First-principles data

With r2SCAN+U, we obtain for Mg2CrNb2O8 (C2/c) a hole effective mass along [010] of 8.7 m0 and a m*_h (24° off [10−1]) of 16 m0.
Calculations on MgGa2Te2Se2 (C2) with r2SCAN+rVV10 yield a hole effective mass at 3° from the a axis of 0.21 m0, a hole effective mass along [010] of 1.1 m0 and a m_h at 3° to the (001) plane normal of 7.1 m0.
With r2SCAN+rVV10, we obtain for C30H32N2O8 (P-1) a hole effective mass along c of 2.9 m0.
Calculations on Cs2Cu2HfSe4 (C222) with r2SCAN+rVV10 yield a hole effective mass along [010] of 1.6 m0, a hole effective mass along [100] of 4.1 m0 and a hole effective mass along c of 8.1 m0.
With r²SCAN, we obtain for SrCuCmS3 (Cmcm) a hole effective mass along [100] of 1.0 m0, a hole effective mass along c of 1.7 m0 and a hole effective mass along [010] of 2.6 m0.
Calculations on NaMgFeF6 (P321) with r2SCAN+U yield an ab-plane hole mass of 26 m0.
With r²SCAN, we obtain for RbPb2Nb3O10 (P4/mmm) an ab-plane hole mass of 0.51 m0.
Calculations on Ba4Ti3O10 (I4/mmm) with r²SCAN yield an ab-plane hole mass of 1.8 m0.
With r2SCAN+rVV10, we obtain for K6Na3GaSb4 (P63/mmc) an ab-plane hole mass of 9.0 m0 and a hole effective mass along c of 0.42 m0.
With r²SCAN, we obtain for melilite-type Pr2Be2SiO7 an ab-plane hole mass of 6.9 m0 and a hole effective mass along c of 6.9 m0.
With r²SCAN, we obtain for Li4ErY3Se8 (R-3m) an ab-plane hole mass of 1.9 m0 and a hole effective mass along c of 0.36 m0.
With r2SCAN+rVV10, we obtain for Ca5As8 (C2/m) a hole effective mass along [100] of 0.23 m0, a hole effective mass along [010] of 0.65 m0 and a hole effective mass m_h* normal to the (001) plane of 1.2 m0.
With r²SCAN, we obtain for RbSc3F10 (Pmma) a hole effective mass along c of 1.8 m0 and a hole effective mass along [010] of 29 m0.
Calculations on NaBa4P3O (I4/mcm) with r2SCAN+rVV10 yield an ab-plane hole mass of 1.3 m0 and a hole effective mass along c of 6.9 m0.
Calculations on TlFeVSe3 (P21/m) with r²SCAN yield a hole effective mass along [010] of 1.2 m0, a m*_h (4° off [10−1]) of 17 m0 and a m*_h (15° off [101]) of 21 m0.
Calculations on SiAsH (Pm) with r2SCAN+rVV10 yield a hole effective mass at 22° from the normal to the bc plane of 0.41 m0, a hole effective mass along [010] of 1.1 m0 and a m*_h (11° off [10−1]) of 1.6 m0.